First-principles data

When the second intermediate in the aqueous cleavage of the Si-H bond of SiH(GeH3)2-H (a cluster model of SiGe) by water (helped by NH3) (3 further explicit waters, etchant at 1 mol/L, associative path; at this point: with the bond broken and a new group on the center) is calculated with ωB97M-V/SMD//B3LYP-D4, the IAO charge on the central Si atom is 0.76 e, the IAO charge on the leaving H is -0.56 e and the Wiberg bond order (WBO) of the new silicon–oxygen bond is 0.76. We ran ωB97M-V/SMD//B3LYP-D4 on the third transition state of the wet etch of Si by aqueous NH$_2$O⁻, for cleavage of the Si-Si bond of the cluster SiH$_2$(OH)-SiH$_3$ (3 further explicit waters, etchant at 1 mol/L, associative path; at this point: H transfer) and found that its IAO charge on the central Si atom is 1.33 e and its IAO charge on the leaving Si is -0.05 e.